Simulation summary

Compound & Space group & Method & Heat of formation [eV atom⁻¹] \\
\hline
intermetallic ScPtPdIn & F-43m & r2SCAN+rVV10 & -1.0 \\